Calculated properties

formula & case & method & remark & shortest bond length C-C [Å] & longest bond length C-C [Å] \\
\hline
bare (0001)-oriented ruthenium surface & C atom (bonded to H and 2 C, and to 2 Ru of the surface) of intact adsorbed (benzene)(1,3-cyclohexadiene)ruthenium, adsorbed at an areal density of 0.99/nm² & r2SCAN+rVV10 & partly dissociated, with a bond stretched by over 18% & 1.45 & 1.46 \\